an optimally tuned hybrid with spin-orbit coupling gives monoclinic KBi(CO3)2 (space group C2/c) a calculated electronic band gap of 6.1 eV.
DFT (r2SCAN) predicts that orthorhombic ThVB4 (space group Pbam) has a theoretical density of 8.19 g/cm^3, an energy relative to competing phases of -3 meV per atom, an E_coh of 6.61 eV atom⁻¹ and a N(EF) of 0.09 per eV per atom.
r2SCAN+rVV10 predicts that rhombohedral MgSb2I2 (space group R-3m) has a cell volume per atom of 35 Å3/atom.
DFT (r2SCAN) predicts that AcPtSi3 (space group I4mm) has an electrical resistivity due to phonon scattering at room temperature in the direction of highest conductivity, calculated with r²SCAN of 14.01 μΩ·cm, a resistivity ratio of the least conductive to the most conductive direction at the r2SCAN level of 2.87, a phonon-limited resistivity at 77 K from the Ziman formula (r2SCAN) of 2.12 μΩ·cm, a r2SCAN phonon-limited TCR at room temperature of 0.39 % per K, a Drude relaxation time at room temperature (r2SCAN) of 12.0 fs and a r2SCAN plasma frequency of 4.77 eV.
hybrid DFT (HSE06) predicts that scheelite calcium tungstate has a calculated electronic band gap of 5.7 eV.
DFT (r2SCAN) predicts that tetragonal Ba6Pb2Bi (space group I4mm) has a largest atomic magnetic moment of 0.10 μB, a saturation magnetisation μ_0M_s of 0.03 T and an absolute DOS spin polarization at EF of 91 %.
HSE06+D3 gives orthorhombic AgGe2P3 (space group Imm2) a ΔHf of 0.0 eV atom⁻¹.
DFT (r2SCAN) predicts that tetragonal Sn2SbTe2 (space group I4/mmm) has a ΔHf of -0.2 eV atom⁻¹.
DFT (PBEsol) gives Y2MgSn (space group Fm-3m) a cell volume per atom of 25 Å3/atom.
DFT (r2SCAN) predicts that tetragonal Ag5Te2Br (space group P4/ncc) has a net magnetization of 0.0 Bohr magnetons per atom.
DFT (r2SCAN) gives CrB-type scandium monosilicide a ΔHf of -0.9 eV atom⁻¹.
DFT (r2SCAN) predicts that hexagonal ScTa3O6 (space group P6_322) (remark: without LO-TO splitting) has a highest optical phonon frequency at Γ of 682 cm^-1.
DFT (r2SCAN) gives LiScSe2 (space group I41/amd) a cell volume per atom of 20 Å3/atom.
DFT (r2SCAN) predicts that Rb3TaO4 (space group Cm) has a theoretical density of 4.31 g/cm^3 and an energy relative to competing phases of 46 meV per atom.
hybrid DFT (HSE06) gives orthorhombic K2PtSe2 (space group Immm) a calculated smallest valence-to-conduction band separation at the same k-point of 2.60 eV.
DFT (r2SCAN) gives rhombohedral HoZrN2 (space group R-3m) a ΔHf of -2.0 eV atom⁻¹.
DFT (r2SCAN) gives tetragonal tantalum arsenide (space group I4_1md) a cell volume per atom of 17 Å3/atom.
hybrid DFT (HSE06) gives orthorhombic RbCuO (space group Pnma) a ΔHf of -1.0 eV atom⁻¹.
DFT (PBEsol) gives tetragonal BaCaPd (space group I4mm) a net magnetization of 0.0 Bohr magnetons per atom.
DFT (r2SCAN) gives ReTc3 (space group P-6m2) a theoretical density of 13.90 g/cm^3, an energy relative to competing phases of 1 meV per atom, an E_coh of 6.58 eV atom⁻¹ and a N(EF) of 0.87 per eV per atom.
hybrid DFT (HSE06) predicts that CuAuS (space group Cmme) has a calculated smallest valence-to-conduction band separation at the same k-point of 2.58 eV.
DFT (r2SCAN) gives Y2Sc3S2 (space group I4/mmm) a ΔHf of -1.3 eV atom⁻¹.
DFT (LDA) predicts that rhombohedral Sn2NbS2 (space group R3m) has a cell volume per atom of 21 Å3/atom.
DFT (r2SCAN) gives hexagonal PdPt (space group P6_3/mmc) a cell volume per atom of 15 Å3/atom.
r2SCAN, of the electrons alone, at long wavelengths predicts that orthorhombic OsSbP (space group Pmn2_1) has an optical refractive index of 4.290 and an optical birefringence of 0.401.
DFT (r2SCAN) gives rhombohedral Th2N2ClF (space group R3m) a net magnetization of 0.0 Bohr magnetons per atom.
r2SCAN+U predicts that Li2NiCrO4 (space group Cmmm) has a net magnetization of 0.0 Bohr magnetons per atom.
hybrid DFT (HSE06) gives rhombohedral calcium metagermanate (space group R-3c) a ΔHf of -2.3 eV atom⁻¹. In the lab, CaGeO3 (triclinic, P-1) shows a formation enthalpy of -1285.3 kJ/mol (298 K).
r2SCAN+rVV10 gives tetragonal LaRuGe (space group P4/nmm) a theoretical density of 7.93 g/cm^3, an energy relative to competing phases of -19 meV per atom, an E_coh of 5.74 eV atom⁻¹ and a N(EF) of 0.79 per eV per atom.
hybrid DFT (HSE06) gives Li2HgGeSe4 (space group I-42m) a net magnetization of 0.0 Bohr magnetons per atom.
hybrid DFT (HSE06) gives monoclinic lithium metathiogermanate (space group Cc) a calculated smallest valence-to-conduction band separation at the same k-point of 3.65 eV.
DFT (r2SCAN) gives Zn(BH4)2 (space group I4122) a theoretical density of 1.10 g/cm^3, an energy relative to competing phases of 6 meV per atom and an E_coh of 3.02 eV atom⁻¹.